Computed values

r2SCAN+rVV10 predicts that the reaction O-H* + ZnEt2 → O-ZnEt* + C2H6 (first ligand exchange) on (10-10) face of AlN with all outermost Al singly OH-terminated and all outermost N singly H-terminated (lateral cell size 0.93 nm²) (remark: charges from the smooth valence density) has a Bader charge of the reacting H atom at the transition state of 0.43 e, a Bader charge of the reacting Zn atom at the transition state of 0.99 e and a Bader charge of the reacting C atom at the transition state of -0.25 e.